Calculations on LiReN2 (No. 194) with r²SCAN yield a theoretical density of 10.04 g/cm^3, a decomposition energy ΔEd (compound minus competing phases) of -237 meV atom⁻¹ and an energy of cohesion of 5.34 eV/atom.
With r²SCAN, we obtain for Sc2PdSi (Pmmn) a theoretical density of 5.01 g/cm^3, a decomposition energy ΔEd (compound minus competing phases) of 33 meV atom⁻¹, an energy of cohesion of 5.07 eV/atom and an electronic DOS g(EF) of 0.46 per eV per atom.
Calculations on thorium hexaboride (No. 221) with r²SCAN yield a theoretical density of 7.11 g/cm^3, a decomposition energy ΔEd (compound minus competing phases) of -31 meV atom⁻¹, an energy of cohesion of 6.68 eV/atom and an electronic DOS g(EF) of 0.20 per eV per atom. Experiment gives it a density of 7.09 g/cm³ (cubic, theoretical (X-ray) density) and a cohesive energy of 6.26 eV per atom (cubic, atomization energy from thermochemical data at 298 K).
Calculations on strontium dioxide (No. 139) with r²SCAN yield a theoretical density of 4.76 g/cm^3, a decomposition energy ΔEd (compound minus competing phases) of 9 meV atom⁻¹ and an energy of cohesion of 4.58 eV/atom. In experiments on it, the density is 4.78 g/cm³.
With r²SCAN, we obtain for RaPtP (P213) a theoretical density of 10.11 g/cm^3, a decomposition energy ΔEd (compound minus competing phases) of 22 meV atom⁻¹, an energy of cohesion of 4.63 eV/atom and an electronic DOS g(EF) of 0.31 per eV per atom.
Calculations on CaBeO2 (No. 122) with r²SCAN yield a theoretical density of 3.33 g/cm^3, a decomposition energy ΔEd (compound minus competing phases) of 186 meV atom⁻¹ and an energy of cohesion of 5.80 eV/atom.
With r²SCAN, we obtain for CuAuO2 (C2/m) a theoretical density of 9.57 g/cm^3, a decomposition energy ΔEd (compound minus competing phases) of 24 meV atom⁻¹, an energy of cohesion of 3.71 eV/atom and an electronic DOS g(EF) of 0.47 per eV per atom.
With r²SCAN, we obtain for BaCeNi2N2 (Pmn21) a theoretical density of 6.71 g/cm^3, a decomposition energy ΔEd (compound minus competing phases) of 81 meV atom⁻¹, an energy of cohesion of 4.92 eV/atom and an electronic DOS g(EF) of 0.63 per eV per atom.
With r²SCAN, we obtain for BaPtGe (No. 198) a theoretical density of 8.59 g/cm^3, a decomposition energy ΔEd (compound minus competing phases) of -177 meV atom⁻¹, an energy of cohesion of 4.89 eV/atom and an electronic DOS g(EF) of 0.21 per eV per atom.
Calculations on La2IrGe2 (No. 12) with r²SCAN+rVV10 yield a theoretical density of 8.72 g/cm^3, a decomposition energy ΔEd (compound minus competing phases) of 39 meV atom⁻¹, an energy of cohesion of 5.74 eV/atom and an electronic DOS g(EF) of 0.51 per eV per atom.
With r²SCAN, we obtain for LiZnAlF6 (No. 65) a theoretical density of 3.82 g/cm^3, a decomposition energy ΔEd (compound minus competing phases) of 7 meV atom⁻¹ and an energy of cohesion of 4.61 eV/atom.
With r²SCAN, we obtain for Ac6O8(O2) (No. 2) a theoretical density of 8.47 g/cm^3 and an energy of cohesion of 6.48 eV/atom.
Calculations on scandium oxide fluoride (No. 29) with r²SCAN yield a theoretical density of 3.95 g/cm^3, a decomposition energy ΔEd (compound minus competing phases) of 17 meV atom⁻¹ and an energy of cohesion of 6.64 eV/atom.
With r²SCAN+rVV10, we obtain for Zn2OF2 (No. 164) a theoretical density of 5.73 g/cm^3, a decomposition energy ΔEd (compound minus competing phases) of 95 meV atom⁻¹ and an energy of cohesion of 3.74 eV/atom.
With r²SCAN, we obtain for Ba2Sc2Cu13 (No. 156) a theoretical density of 5.86 g/cm^3, a decomposition energy ΔEd (compound minus competing phases) of 47 meV atom⁻¹, an energy of cohesion of 3.77 eV/atom and an electronic DOS g(EF) of 0.78 per eV per atom.
Calculations on NiTi2S4 (No. 12) with r²SCAN+rVV10 yield a theoretical density of 4.19 g/cm^3, a decomposition energy ΔEd (compound minus competing phases) of -1 meV atom⁻¹ and an energy of cohesion of 5.23 eV/atom.
Calculations on Lu2Nb2CN3 (No. 166) with GGA-PBE yield a theoretical density of 10.10 g/cm^3, a decomposition energy ΔEd (compound minus competing phases) of 12 meV atom⁻¹, an energy of cohesion of 7.05 eV/atom and an electronic DOS g(EF) of 0.24 per eV per atom.
Calculations on alpha-sodium aluminum dioxide with r²SCAN yield a theoretical density of 3.64 g/cm^3, a decomposition energy ΔEd (compound minus competing phases) of 25 meV atom⁻¹ and an energy of cohesion of 5.38 eV/atom. Experimentally, it has a density of 3.61 g/cm³ (α-NaFeO2 type, high-pressure form, synthesised at 110 kbar and 900 C).
With r²SCAN, we obtain for Nb4NiSn2Si (No. 140) a theoretical density of 8.42 g/cm^3, a decomposition energy ΔEd (compound minus competing phases) of 20 meV atom⁻¹, an energy of cohesion of 5.60 eV/atom and an electronic DOS g(EF) of 0.40 per eV per atom.
With GGA-PBEsol, we obtain for Cs2ZnO2 (No. 72) a theoretical density of 5.50 g/cm^3.
With r²SCAN, we obtain for LiTi2(PO4)3 (R-3c) a theoretical density of 2.94 g/cm^3, a decomposition energy ΔEd (compound minus competing phases) of -14 meV atom⁻¹ and an energy of cohesion of 5.84 eV/atom.
Calculations on Lu5Pt3 (No. 193) with r²SCAN yield a theoretical density of 13.74 g/cm^3, a decomposition energy ΔEd (compound minus competing phases) of 27 meV atom⁻¹, an energy of cohesion of 5.94 eV/atom and an electronic DOS g(EF) of 0.77 per eV per atom.
Calculations on CsBa2PdH5 (No. 140) with r²SCAN yield a theoretical density of 4.89 g/cm^3 and an energy of cohesion of 2.77 eV/atom.
Calculations on CaCrSi4O10 (No. 130) with r²SCAN+U yield a theoretical density of 2.93 g/cm^3 and a decomposition energy ΔEd (compound minus competing phases) of 24 meV atom⁻¹.
With r²SCAN, we obtain for Ni4Bi3Sb (No. 25) a theoretical density of 10.90 g/cm^3, a decomposition energy ΔEd (compound minus competing phases) of 24 meV atom⁻¹, an energy of cohesion of 3.54 eV/atom and an electronic DOS g(EF) of 0.57 per eV per atom.
Calculations on Th5Pb4 (No. 193) with r²SCAN yield a theoretical density of 11.87 g/cm^3, a decomposition energy ΔEd (compound minus competing phases) of -55 meV atom⁻¹, an energy of cohesion of 5.05 eV/atom and an electronic DOS g(EF) of 0.64 per eV per atom.
Calculations on Rb2Li3InS4 (No. 93) with GGA-PBEsol yield a theoretical density of 3.17 g/cm^3.
Calculations on AcTe (Fm-3m) with GGA-PBE yield a theoretical density of 7.85 g/cm^3, a decomposition energy ΔEd (compound minus competing phases) of -111 meV atom⁻¹, an energy of cohesion of 4.54 eV/atom and an electronic DOS g(EF) of 0.66 per eV per atom.
With r²SCAN+rVV10, we obtain for chalcopyrite silver aluminium diselenide (No. 122) a theoretical density of 5.01 g/cm^3, a decomposition energy ΔEd (compound minus competing phases) of -39 meV atom⁻¹ and an energy of cohesion of 3.79 eV/atom. In the lab, AgAlSe2 (I-42d) shows a density of 5.07 g/cm³ (chalcopyrite, X-ray).
With r²SCAN, we obtain for MgCu2-type BaPt2 a theoretical density of 13.74 g/cm^3, a decomposition energy ΔEd (compound minus competing phases) of -45 meV atom⁻¹, an energy of cohesion of 5.32 eV/atom and an electronic DOS g(EF) of 0.48 per eV per atom.
Calculations on HfPtPb (Cmcm) with r²SCAN+rVV10 yield a theoretical density of 13.64 g/cm^3, a decomposition energy ΔEd (compound minus competing phases) of 249 meV atom⁻¹, an energy of cohesion of 5.86 eV/atom and an electronic DOS g(EF) of 0.54 per eV per atom.
With r²SCAN, we obtain for cesium silicofluoride (No. 225) a theoretical density of 3.86 g/cm^3, a decomposition energy ΔEd (compound minus competing phases) of -89 meV atom⁻¹ and an energy of cohesion of 4.69 eV/atom.